Simulation summary

HfZr3O8 (space group P1), interstitial H by HSE -> (+/−) defect level above the top of the valence band 4.00 eV, (+/−) defect level below the bottom of the conduction band 1.56 eV
tetragonal Ag2InGaS4 (space group No. 82), H_i by HSE -> (+/0) defect level above the top of the valence band 1.80 eV, (+/0) defect level below the bottom of the conduction band 0.03 eV, (0/−) defect level above the top of the valence band 1.83 eV, (0/−) defect level below the bottom of the conduction band 0.00 eV
AgZnPO4 (space group P21), interstitial H by r²SCAN with HSE06 band edges -> (+/−) defect level above the top of the valence band 2.94 eV, (+/−) defect level below the bottom of the conduction band 0.95 eV
MgCd3S4 (space group P-43m), Al on Mg's site by r²SCAN+rVV10 with HSE06 band edges -> (+/0) defect level above the top of the valence band 2.65 eV, (+/0) defect level below the bottom of the conduction band 0.04 eV
monoclinic RbTmP4O12 (space group No. 14), V_O, 4e (0.16, 0.71, 0.1) by HSE (remark: 4f levels left out) -> (2+/+) defect level above the top of the valence band 1.85 eV, (2+/+) defect level below the bottom of the conduction band 5.73 eV, (+/0) defect level above the top of the valence band 1.99 eV, (+/0) defect level below the bottom of the conduction band 5.59 eV, (0/−) defect level above the top of the valence band 6.52 eV, (0/−) defect level below the bottom of the conduction band 1.06 eV
tetragonal CuZn2InSe4 (space group No. 121), N_Se by r²SCAN with HSE06 band edges -> (0/−) defect level above the top of the valence band 0.06 eV, (0/−) defect level below the bottom of the conduction band 1.37 eV
zircon-type scandium arsenate, Cl_O by r²SCAN with HSE06 band edges -> (+/−) defect level above the top of the valence band 3.43 eV, (+/−) defect level below the bottom of the conduction band 2.58 eV
Bi2Ti4O11 (space group C2/m), O vacancy, site 4i at 0.06 0 0.67 by HSE (remark: further charges may be stable; By its imaginary polar vibration the perfect crystal would distort at 0 K, and these numbers are for the undistorted form) -> (2+/0) defect level above the top of the valence band 2.97 eV, (2+/0) defect level below the bottom of the conduction band 0.56 eV
monoclinic Cd2ZnTe3 (space group No. 9), Li_Zn by HSE -> (0/−) defect level above the top of the valence band 0.05 eV, (0/−) defect level below the bottom of the conduction band 1.71 eV
Hf2ON2 (space group I4/mmm), Sm on Hf's site by r²SCAN with HSE06 band edges (remark: further charges may be stable; 4f levels left out) -> (0/−) defect level above the top of the valence band 0.10 eV, (0/−) defect level below the bottom of the conduction band 2.93 eV
RuP3 (space group P-1), C on P's site, site 2i at 0.16 0.78 0.34 by r²SCAN with HSE06 band edges -> (0/−) defect level above the top of the valence band 0.04 eV, (0/−) defect level below the bottom of the conduction band 1.89 eV
CdAlSbS (space group R3m), Si on Al's site by r²SCAN+rVV10 with HSE06 band edges -> (+/0) defect level above the top of the valence band 1.02 eV, (+/0) defect level below the bottom of the conduction band 0.02 eV